Crystal, Space group, Theory, Remark, Volume [Å^3/atom]
Ba3ZrTi2O9, Pmm2, r²SCAN, -, 13.7
Fe7Sn, "I4/mmm, No. 139", PET-OMat-S (machine-learned potential), -, 12.6
Ni2Al3, "I4/mmm, No. 139", GGA-PBEsol, -, 12.5
Lu3Co2Zn, "P4/mmm, No. 123", HISS, doubtful, 20.1
Pd2AuSn, P4/mmm, r2SCAN+SOC, -, 16.9
CoSn4, P4/nbm, PET-MAD-S 1.6 (machine-learned potential), -, 22.7
CdHg3STe3, "Amm2, No. 38", r²SCAN, -, 33.0
TaV5Rh2, "P-4m2, No. 115", PET-OMAD-S (machine-learned potential), -, 13.8